DFT results

According to PBEsol, RhCo5Ni4 (P3m1) (-2.25% biaxial strain in the (0001) plane, other dimensions held) has a magnetic moment of 1.12 μ_B/atom.